DFT results

According to DFT-r2SCAN, Ni3P in Cmcm has a nearest-neighbour bond length d(Ni–P) of 2.22 Å.
At the r²SCAN+U level, SrLaMnO4 in Cmcm (remark: has imaginary modes; without LO-TO splitting) shows a highest phonon wavenumber at q = 0 (without LO–TO splitting) of 654 cm^-1.
At the r²SCAN+rVV10 level, Ag2HgSiTeS3 in Cm shows a nearest-neighbour bond length d(Si–S) of 2.12 Å, a nearest-neighbour bond length d(Ag–S) of 2.51 Å, a nearest-neighbour bond length d(Si–Te) of 2.53 Å and a nearest-neighbour bond length d(Hg–S) of 2.62 Å.
According to r²SCAN+U, Ba2CrNbO6 in P6_3/mmc (300 K) has a lattice thermal conductivity (κ_l) along [100] of 5.3 W/(m K), a κ_L,b of 5.3 W/(m K) and a lattice thermal conductivity along [001] of 4.9 W/(m K).
According to DFT-HSE06, Ca3Ga2Ge4O14 in C2 has a high-frequency relative permittivity of 3.18, an index of refraction (n) of 1.78, a birefringence Δn of 0.030, a sub-gap reflectivity R of 0.079 and an electronic contribution to the polarizability of 28.3 Å³ per formula unit. Experimentally, Ca3Ga2Ge4O14 (P321) has a refractive index of 1.7996 (at 589 nm, middle principal value).
At the DFT-r2SCAN level, Zn4Se3S in P-43m shows a high-frequency relative permittivity of 6.15, an ionic part of the relative permittivity of 3.11, an index of refraction (n) of 2.48, a birefringence Δn of 0.000, a sub-gap reflectivity R of 0.181 and an electronic contribution to the polarizability of 26.5 Å³ per formula unit.
At the DFT-r2SCAN level, ordered Ba0.25Sr0.75ZrO3 in Pm shows an index of refraction for b-polarized light of 2.072, a RI for light linearly polarised in the direction θ = 16° (from z), φ = 0° (from x) of 2.073 and a RI for light linearly polarised in the direction θ = 74° (from z), φ = 180° (from x) of 2.083.
At the r²SCAN+U level, double perovskite Bi2FeCrO6 shows an rms thermal displacement of Bi atoms parallel to c at 298 K of 0.075 Å, a square root of the mean-square displacement (MSD) of Bi along an axis normal to c at 298 K of 0.083 Å, an rms thermal displacement of Fe atoms parallel to c at 298 K of 0.073 Å, a square root of the mean-square displacement (MSD) of Fe along an axis normal to c at 298 K of 0.072 Å, an rms thermal displacement of Cr atoms parallel to c at 298 K of 0.066 Å and a square root of the mean-square displacement (MSD) of Cr along an axis normal to c at 298 K of 0.062 Å.
According to r²SCAN + SOC, ordered ZnSnAs1.5P0.5 in C2 (remark: The undoped crystal's own electrons and holes change the coefficient by 10 μV/K or more up to 10¹⁸ per cm³ at 600 K and up to 10¹⁹ at 900 K, and the second set's often at heavier doping and lower temperature too. Those values hang on the gap, and on giving electrons and holes the same relaxation time. r2SCAN usually makes a gap too narrow. HSE06 gives these bands a gap of 0.95 eV) has a Seebeck coefficient S of the undoped material at room temperature of -666 μV/K, a Seebeck coefficient S of the undoped material at 600 K of -321 μV/K and a Seebeck coefficient S of the undoped material at 900 K of -211 μV/K.
According to HSE06 + SOC, MgB4 in Pnma has an intrinsic σ/τ at 600 K of 0.012 ×10¹⁸ per Ω m s and an intrinsic σ/τ at 900 K of 0.18 ×10¹⁸ per Ω m s.
According to HSE06 + SOC, conduction-band electrons in BiInSeS2 in P2_1/m has a peak relaxation-time-normalized power factor at room temperature of 3.7 ×10¹⁰ W/(m K² s), a peak relaxation-time-normalized power factor at 600 K of 10 ×10¹⁰ W/(m K² s) and a peak relaxation-time-normalized power factor at 900 K of 15 ×10¹⁰ W/(m K² s).
At the HSE06 + SOC level, conduction-band electrons in ordered Mg0.75Hg0.25Te in P-43m shows a S (300 K, doping 1e+18 cm⁻³) of -286 μV/K, a S (300 K, doping 1e+19 cm⁻³) of -133 μV/K and a S (300 K, doping 1e+20 cm⁻³) of -42 μV/K.